| crystal | system | method | remark | result |
|---|---|---|---|---|
| amorphous indium gallium zinc oxide with an atomic ratio of In:Ga:Zn = 2:1:3 | metal with a share of the trapped electrons at interstitial H (charge -1; with two electrons trapped on metals) | HSE06 ΔSCF on r2SCAN geometries | not checked against measurements; a learned potential made the glass; without the cell's charged background, about 0.2 eV higher per unit of positive charge; some sites may ionize in a larger cell; most sites include a lasting rearrangement of the glass; most sites are probably less stable than at charge +1 | core-level In 3d binding-energy shift (relative to its element's mean in the defect-free film, mean over 6 sites where that is In) -0.31 eV; core-level In 3d binding-energy shift (relative to its element's mean in the defect-free film, lowest of 6 sites where that is In) -0.76 eV; core-level In 3d binding-energy shift (relative to its element's mean in the defect-free film, highest of 6 sites where that is In) 0.18 eV |
| B-substituted polar orthorhombic HfO₂ with B on 6.25% of cation sites and 1.56% of the O sites vacant to compensate it | fully relaxed at zero stress, one Hf₃₀B₂O₆₃ special quasirandom structure, uniform switching path that exchanges the polar and spacer layers | HSE06 on r2SCAN+rVV10 geometries | the band's highest image may be no saddle; another path to the same state is lower | computed band gap (at the transition state) 5.84 eV |
| tetragonal (P42/nmc) HfO2 with Gd on 12.5% of the cation sites and compensating vacancies on 3.12% of the O sites | clamped to the polar phase's (111) plane at +2% biaxial strain, in its own lowest orientation, one quasi-random Hf28Gd4O62 cell | PBEsol | not checked against measurements; the tetragonal cell is distorted, and is tetragonal only on average; 4f levels left out | computed band gap (counting any defect levels) 4.17 eV |
| amorphous silicon nitride with 20 at.% incorporated H (SiN:H, simulated as Si₄₄N₆₂H₂₆) | reaction Si-H + HBr → Si-Br + H2 of one molecule with one Si-H bond, via the lowest-energy TS located among the bonds studied | PBE0-D3(BJ) on r2SCAN+rVV10 geometries | barely checked against measurements; the glass is a bond-switching model; probably about 0.2 eV too low, to judge by coupled cluster on molecules; the molecule may have easier ways to react | activation barrier (from the molecule's lowest state beside the bond) 1.51 eV |
| added V atom in a-W₂N | starting positions at the largest voids, after relaxation, mean over sites | RPBE on r2SCAN geometries | the same calculation in r2SCAN missed its lab check; a learned potential made the glass; the glass settled further at some sites; single hops understate the barrier to diffusion | barrier of the easiest single hop 1.08 eV; solution energy at the easiest hop's saddle (against bulk V) 0.41 eV |
| gaseous Mo(NtBu)2(NH2)2 | name: diamidobis(tert-butylimido)molybdenum | B2GP-PLYP-D3(BJ)//ωB97X-D3(BJ) | not checked against measurements | adiabatic electron affinity 0.02 eV; anion vertical detachment energy 1.22 eV |
| elementary step cyclo[C(CH₂CH₃)CH₂CH₂CH₂CH]* → cyclo[C(CH₂CH₃)CH₂CH₂CHCH]* + H* on the Mo(110) surface | - | harmonic transition-state theory on r2SCAN+rVV10//rev-vdW-DF2 | the same calculation in rev-vdW-DF2 missed its lab check on barriers | log10 of the forward rate constant in s⁻¹ (200 °C) 10.5; log10 of the forward rate constant in s⁻¹ (300 °C) 11.0; log10 of the forward rate constant in s⁻¹ (400 °C) 11.3; log10 of the backward rate constant in s⁻¹ (300 °C, per site at unit coverages) 4.3; log10 of the reaction probability per collision from the gas (300 °C) 0.0 |
| amorphous indium gallium zinc oxide with an atomic ratio of In:Ga:Zn = 4:2:3 | In atom (bonded to 5 O at 2.04 to 2.20 Å), undefected host, quenched structure no. 1 | r2SCAN with semicore states | such values missed their lab check, which had only other elements; a learned potential made the glass | quadrupole coupling C_Q of ¹¹⁵In -133 MHz |
| amorphous InGaZnO₄ generated with a cooling rate of 3 K/ps | Zn atom (bonded to 4 O; to 5 O without the defect; 2.49 Å from the defect) at an O vacancy holding two H (charge +2; as one H on metal and a hydroxyl; the missing O was bonded to 1 In, 1 Ga and 2 Zn; nearest metals Ga at 1.9 Å, Zn at 2.1 Å, Zn at 2.5 Å, In at 2.6 Å and Ga at 3.5 Å) | LAK on r2SCAN geometries | such values missed their lab check; a learned potential made the glass; includes a lasting rearrangement of the glass | quadrupole coupling C_Q of ⁶⁷Zn 26.3 MHz |
| the gas-phase dissociation GaCl3(thf) → GaCl2(thf) + Cl | thf: tetrahydrofuran | PBE0-D3(BJ)//ωB97X-D3(BJ) | not checked against measurements | bond dissociation energy at 0 K 4.41 eV |
| monoclinic (P21/c) HfO2 with Al on 12.5% of the cation sites and compensating vacancies on 3.12% of the O sites, with the dopants filling adjacent cation planes in turn, normal to the polar phase's b axis | stress-free, Hf28Al4O62 cell | HSE06 on r2SCAN+rVV10 geometries | not checked against measurements | highest filled level relative to the polar Pca21 phase's (aligned at the anions) 0.16 eV; lowest empty level relative to the polar Pca21 phase's (aligned at the anions) 0.29 eV |
| H2O2 adsorbed on bare AlN(10-10) | coverage 1.08 per nm², reacted: split into O2 (on Al) and 2 × H (on N), 2 O-H bonds opened | r2SCAN+rVV10 | not checked against measurements; other products may be lower | reactive adsorption energy from the gas (negative if exothermic) -4.39 eV |